We ran rev-vdW-DF2 on gaseous Ti2(C8H14NO2)2(OiPr)6 in the saturated vapor over solid Ti2(C8H14NO2)2(OiPr)6 (C8H14NO2 has SMILES COCCN=C(C)C=C(C)[O-]) (hypothetical P-1 molecular crystal with the packing of its Zr counterpart, primitive cell with Z = 1) (remark: this method missed its lab check on differences between like compounds; melting and decomposition are ignored; this method overstates metal-organics' vapor pressures, on average over tenfold; a very soft mode may overstate the entropy and pressure; this functional's sublimation energies depend on the pseudopotentials) and found that its vapor mole fraction y<sub>i</sub> at P<sub>sat</sub> = 1 Torr is 3.2e-10.